First-principles data

LaPbO2Br in I4mm, +2% biaxial strain in the (001) plane / MACE-MPA-0 (machine-learned potential) / energy relative to the unstrained cell: 6.672 meV/atom / mean in-plane stress, positive in tension: 2.291 GPa